compound & symmetry & case & theory & result \\
\hline
MgCd4ZnTe6 & Cm & +0.5% biaxial strain in the (001) plane & r2SCAN meta-GGA & distance from Zn to its farthest first-shell neighbor 2.714 Å \\
orthorhombic ordered Mg0.25Zn0.75O & Amm2 & uniaxial [100] strain of -2% & DFT (PBEsol) & distance from Zn to its farthest first-shell neighbor 2.016 Å; avg. transverse strain ε_T 0.919 % \\
monoclinic MgZnSi2N4 & P21 & +1.5% biaxial strain parallel to (001) & DFT (PBEsol) & distance from Zn to its farthest first-shell neighbor 2.075 Å; out-of-plane strain ε_⊥ for the (001) orientation -1.106 % \\
orthorhombic ordered Cd0.25Zn0.75 & Pmm2 & - & DFT (PBE) & distance from Zn to its farthest first-shell neighbor 3.343 Å \\
orthorhombic Pt10Zn3Sn3 & Amm2 & - & DFT (PBEsol) & distance from Zn to its farthest first-shell neighbor 3.086 Å \\
MgZnO2 & Pm & -1% biaxial strain in the (010) plane & DFT (PBE) & distance from Zn to its farthest first-shell neighbor 2.022 Å; out-of-plane strain ε_⊥ for the (010) orientation 1.024 % \\
orthorhombic Zn3STe2 & C222 & -2.4% biaxial strain parallel to (001) & DFT (PBEsol) & distance from Zn to its farthest first-shell neighbor 2.596 Å; out-of-plane strain ε_⊥ for the (001) orientation 2.715 % \\
MgCdZn2Te4 & Pm & -1.5% biaxial strain in the (001) plane & DFT (PBE) & distance from Zn to its farthest first-shell neighbor 2.680 Å; out-of-plane strain ε_⊥ for the (001) orientation 1.227 % \\